crystal; space group; system; method; remark; result
N₂H₄(ads) → NH₂NH(ads) + H(ads) on Mo(110) at a F precoverage of 10.7 nm⁻²; -; 1.12 nm² cell; rev-vdW-DF2; "not checked against measurements; the layer has a lower arrangement that the search missed"; ΔEr (each adsorbed species calculated separately) -0.66 eV
HfSiO4; I41/amd; Al on Si's site, charge 0, spin 1/2, about Cs symmetry, nucleus: Si with 4 O at 1.62 to 1.64 Å, 3.95 Å from the atom with the most spin; r2SCAN on HSE06 geometries; "a lower, rearranged state exists; the isotropic part lacks core polarization"; "Si-29 contact hyperfine constant 1.13 MHz; ²⁹Si anisotropic HFCC A_aniso (A∥ = A_iso + 2A_aniso) -0.17 MHz"
Ca and Ge co-doped wurtzite GaN (16.7% and 16.7% of cation sites, respectively); -; stress-free, one quasi-random Ga32Ca8Ge8N48 cell; PBEsol; not checked against measurements; "unit-cell dimension a 3.272 Å; lattice constant c 5.271 Å"
Ru(CH₃NC(CH₃)NCH₂)* on Ru(0001); -; -; rev-vdW-DF2; this method missed its lab check; formation energy (reference phases: Ru(s), CH₄(g), NH₃(g), H₂(g)) 4.30 eV